Simulation summary

Compound & Case & Functional & Remark & C_Q (e²qQ/h) of ⁶⁷Zn [MHz] & EFG asymmetry parameter η \\
\hline
amorphous InGaZnO4 of low density (5.24 g/cm³) & Zn atom (neighbours O at 1.95, 1.99 and 2.03 Å; H at 1.65 Å; nearest metal Ga at 2.74 Å; 1.65 Å from the defect) at an O vacancy holding one H (charge -1; as H on metal; the missing O was bonded to 2 Ga and 1 Zn; nearest metals Ga at 1.4 Å, Ga at 1.4 Å, Zn at 1.9 Å, Ga at 3.8 Å and In at 3.8 Å) & r²SCAN & such values missed their lab check; a learned potential made the glass; metals trap two of the electrons, and in HSE06 such forms are almost never as stable as charge +1 & 15.7 & 0.85 \\